beta-La, cadmium on a lattice site, substituted fraction x = 1/27 | WC (remark: doubtful: it includes the strain energy of another functional's geometry) | substitution energy -0.54 eV
NbMoS$_2$Se$_2$ (P$\bar{6}$m2, No. 187), phosphorus on the selenium site, substituted fraction x = 1/8 | PBE+D3(BJ) | substitution energy 1.36 eV
MgP$_2$SnS$_6$, silicon on the phosphorus site in a sheet, substituted fraction x = 1/6 | SevenNet-l3i5 (machine-learned potential) | substitution energy -0.92 eV
C15 HfZn2 (Fd-3m), Au substituting for Zn, 1 in 16 | MACE-MPA-0 (machine-learned potential) | substitution energy -0.07 eV
inverse spinel MgGa$_2$O$_4$ (Imma, No. 74), indium on the gallium site (6-fold site), substituted fraction x = 1/8 | DFT (r2SCAN) (remark: doubtful: it includes the strain energy of another functional's geometry) | substitution energy 1.20 eV
Al3GaN4 (Pm-3m), C substituting for N (next to 6 Al), 1 in 16 | DFT (PBEsol) | substitution energy 4.41 eV
RbCu$_4$S$_3$ (P4/mmm, No. 123), tellurium on the sulfur site (8-fold site), substituted fraction x = 1/12 | DFT (PBEsol) | substitution energy 0.60 eV
ordered W$_{0.5}$Mo$_{0.5}$Te$_2$ (P$\bar{6}$m2, No. 187), arsenic on the tellurium site (next to 3 W), substituted fraction x = 1/16 | rVV10 | substitution energy 0.53 eV